Computed values

## tetragonal Ba3SiO5 (tribarium silicate) (space group I4/mcm, No. 140), Br on the O site (next to 6 Ba), 1 out of 20
rVV10 results
remark: doubtful
net spin moment of the cell: 0.039 μB
largest spin moment on one atom: 0.001 μB

## monoclinic SiSSe (space group C2/m, No. 12), Bi on the Si site, 1 out of 12
LDA results
net spin moment of the cell: 0.938 μB
largest spin moment on one atom: 0.269 μB

## rhombohedral La3YO6 (space group R-3, No. 148), Zr on the La site, 1 out of 12
r2SCAN results
net spin moment of the cell: 1 μB
largest spin moment on one atom: 0.056 μB

## orthorhombic Rb2GeAs2 (space group Ibam, No. 72), neutral Rb vacancy, 30-atom simulation cell
r2SCAN+D3(BJ) results
remark: doubtful: the moment doesn't fit the electron count, so bands are partly filled on this k-mesh
net spin moment of the cell: 0.888 μB
largest spin moment on one atom: 0.077 μB